Within rev-vdW-DF2, the reaction RhCl(CO)2* → Rh(CO)2* + Cl* on Rh(211) precovered with 11.2 H per nm² (1.07 nm² cell) (remark: the barrier may be too high, as the path starts above the reactants' lowest state) is found to have a Rh-Cl bond length in the transition state (breaking bond) of 3.74 Å, a magnitude of the TS imaginary frequency with the slab atoms held fixed of 48 cm⁻¹, a q_ads(TS), net Bader charge of -0.42 e and a ΔE_ZPE‡ for the forward reaction of 0.00 eV.